compound, symmetry, case, theory, quadrupolar coupling constant CQ for nitrogen-14 [MHz], net spin within the atom's Voronoi cell [electrons]
wurtzite aluminum nitride, P6_3mc, "Li dopant on an Al site neighboring a C dopant on a N site (Li_Al–C_N), charge -2, spin 1/2, about C3v symmetry, nucleus: N with 3 Al at 1.82 to 1.83 Å and 1 Li at 1.99 Å, 3.33 Å from the atom with the most spin, mean of 3 alike", r2SCAN on HSE06 geometries, -0.61, 0.019